{"formula": "CaNi2P2", "sg": "I4/mmm", "xc": "r2SCAN+rVV10", "magnetic moment [μB per atom]": 0.00}
{"formula": "Na2ZnCoO4", "sg": "Pc, No. 7", "xc": "r2SCAN", "magnetic moment [μB per atom]": 0.00}
{"formula": "Gd2NiCu3", "sg": "Pmc21, No. 26", "xc": "PBE", "magnetic moment [μB per atom]": 2.42}
{"formula": "Rh7Al6", "sg": "R-3m, No. 166", "xc": "r2SCAN", "magnetic moment [μB per atom]": 0.00}
{"formula": "Cs2AgCdCl6", "sg": "I4/mmm", "xc": "r2SCAN", "magnetic moment [μB per atom]": 0.00}
{"formula": "TlRhSnBr6", "sg": "R3", "xc": "vdW-DF-cx", "magnetic moment [μB per atom]": 0.00}
{"formula": "Ti4MnAl8", "sg": "Cmmm, No. 65", "xc": "r2SCAN", "magnetic moment [μB per atom]": 0.15}
{"formula": "Na2Ba(O2)2", "sg": "C2/m, No. 12", "xc": "r2SCAN", "magnetic moment [μB per atom]": 0.00}
{"formula": "Al3O4F", "sg": "P-3", "xc": "r2SCAN+rVV10", "magnetic moment [μB per atom]": 0.00}
{"formula": "KNa2Mn3As3", "sg": "P4/nmm, No. 129", "xc": "r2SCAN", "magnetic moment [μB per atom]": 0.00}
{"formula": "NaMgBi", "sg": "P4/nmm", "xc": "HSEsol", "magnetic moment [μB per atom]": 0.00}
{"formula": "Ac2PdGe", "sg": "Fm-3m, No. 225", "xc": "r2SCAN", "magnetic moment [μB per atom]": 0.00}
{"formula": "Rb2Mn2O3(SeO3)2", "sg": "R3m, No. 160", "xc": "PBE+U", "magnetic moment [μB per atom]": 0.00}
{"formula": "LiFe2F5", "sg": "Cmcm, No. 63", "xc": "r2SCAN+U", "magnetic moment [μB per atom]": 0.00}
{"formula": "Tl2Hg3S4", "sg": "R3m, No. 160", "xc": "PBEsol", "magnetic moment [μB per atom]": 0.00}
{"formula": "Ce3O3Br2", "sg": "P4/nmm, No. 129", "xc": "r2SCAN+rVV10", "magnetic moment [μB per atom]": 0.50}
{"formula": "Rb3Mn2O8", "sg": "R-3m, No. 166", "xc": "r2SCAN", "magnetic moment [μB per atom]": 0.08}
{"formula": "kieserite-type MnSeO4·H2O", "xc": "r2SCAN+U", "magnetic moment [μB per atom]": 0.00}
{"formula": "Sc2Au", "sg": "Pnma", "xc": "r2SCAN", "magnetic moment [μB per atom]": 0.00}
{"formula": "hemimorphite (Zn4Si2O7(OH)2·H2O)", "xc": "r2SCAN+rVV10", "magnetic moment [μB per atom]": 0.00}
{"formula": "Ir2CoSi", "sg": "Pnma", "xc": "r2SCAN", "magnetic moment [μB per atom]": 0.00}
{"formula": "RbBi2CuTe2Se2", "sg": "Cmcm, No. 63", "xc": "r2SCAN+rVV10", "magnetic moment [μB per atom]": 0.00}
{"formula": "Li2CoOS", "sg": "Pmma, No. 51", "xc": "r2SCAN", "magnetic moment [μB per atom]": 0.00}
{"formula": "Y3SbSe3", "sg": "Pm-3m, No. 221", "xc": "r2SCAN", "magnetic moment [μB per atom]": 0.00}
{"formula": "Ni2GaAl", "sg": "Fm-3m, No. 225", "xc": "r2SCAN", "magnetic moment [μB per atom]": 0.00}
{"formula": "chromium arsenate (CrAsO4)", "sg": "P21/c, No. 14", "xc": "r2SCAN+U+rVV10", "magnetic moment [μB per atom]": 0.00}
{"formula": "CsCdSb", "sg": "Cmcm, No. 63", "xc": "HSEsol", "magnetic moment [μB per atom]": 0.00}
{"formula": "MnPtI6", "sg": "R-3, No. 148", "xc": "r2SCAN+U+rVV10", "magnetic moment [μB per atom]": 0.00}
{"formula": "Si2B11O10S7", "sg": "P-3, No. 147", "xc": "r2SCAN+rVV10", "magnetic moment [μB per atom]": 0.00}
{"formula": "Co3FeO4", "sg": "I222", "xc": "r2SCAN+U", "magnetic moment [μB per atom]": 0.00}
{"formula": "Rb4Cu4Br7Cl4", "sg": "P4/mmm, No. 123", "xc": "r2SCAN+rVV10", "magnetic moment [μB per atom]": 0.00}
{"formula": "CsAlS2", "sg": "Fddd, No. 70", "xc": "PBE", "magnetic moment [μB per atom]": 0.00}